First-principles data

Crystal	Symmetry	Case	Functional	Result
intermetallic Zr3Ga3Al	C2/m	-	DFT (r2SCAN)	electrons per atom (filled shells, Zr 4d) 3.1; band centre from the Fermi level (filled shells, Zr 4d) -1.65 eV; electrons per atom (filled shells, Ga 4s) 1.0; band centre from the Fermi level (filled shells, Ga 4s) -6.84 eV; electrons per atom (filled shells, Ga 4p) 2.4; band centre from the Fermi level (filled shells, Ga 4p) -2.71 eV
Zr2Ni6Ge (zirconium nickel germanide)	P-3m1	-	DFT (r2SCAN)	states at the Fermi level 0.67 per eV per atom
PrPdSb (praseodymium palladium antimonide)	P63/mmc	-	DFT (r2SCAN)	states at Fermi level with spin-orbit coupling 0.34 per eV per atom
intermetallic Sc2PtZn	P4/mmm	-	DFT (r2SCAN)	mean Bader charge (Sc) 1.57 e; mean Bader charge (Pt) -1.94 e; mean Bader charge (Zn) -1.21 e
Ba3P2Se8	P-3m1	-	r2SCAN+rVV10	mean Bader basin volume (Ba) 27.8 Å³; mean Bader basin volume (P) 14.1 Å³; mean Bader basin volume (Se) 33.1 Å³
Sc2RuIrGa4	Amm2	-	DFT (r2SCAN)	volume 17 Å³/atom
TlCrO3	Pnma	-	r2SCAN+U	bulk modulus 196 GPa
Ag2AlSnSe4	I-4	-	r2SCAN+rVV10	nearest neighbours (Al–Se) 2.40 Å; nearest neighbours (Ag–Se) 2.63 Å; nearest neighbours (Sn–Se) 2.72 Å
Cs2NaBiCl6	R-3	-	r2SCAN+rVV10	band centre from the valence band top (filled shells, Cl 3p) -1.51 eV
La2PtAuAl6	P4mm	-	DFT (r2SCAN)	calculated band gap with spin-orbit coupling 0.00 eV
Co6Ga5Ge	Cmmm	-	DFT (r2SCAN)	electrons per atom (filled shells, Co 3d) 8.0; band centre from the Fermi level (filled shells, Co 3d) -1.99 eV; electrons per atom (filled shells, Ga 4s) 1.0; band centre from the Fermi level (filled shells, Ga 4s) -7.98 eV; electrons per atom (filled shells, Ga 4p) 2.4; band centre from the Fermi level (filled shells, Ga 4p) -4.83 eV
intermetallic Ru3Rh2Pt	C2/m	Ru-99 Moessbauer spectrometry	DFT (r2SCAN)	mean isomer shift against Ru metal -0.02 mm/s